| crystal | symmetry | method | remark | excess enthalpy over a mechanical mixture of I-4 Hg2GeTe4 and I-4 Zn2GeTe4 [meV per atom] |
|---|---|---|---|---|
| monoclinic Zn3HgGe2Te8 | C2 | optB88-vdW | doubtful: it includes the strain energy of another functional's geometry | 1.564 |